monoclinic zirconium(IV) oxide, point defect Cl<sub>O</sub>, charge 0, spin 1/2, on the O site with 3 Zr at a mean 2.09 Å, about C1 symmetry, nucleus: Zr with 7 O at 2.03 to 2.32 Å, 4.02 Å from the atom with the most spin; HSE06 (remark: hardly checked against measurements for such a metal; much of the isotropic part may be the PAW potential's error; the isotropic part is numerically unsure by about 3 MHz; the orbital term is left out, and may be large; the isotropic part lacks core polarization); a<sub>iso</sub>(⁹¹Zr): 3.89 MHz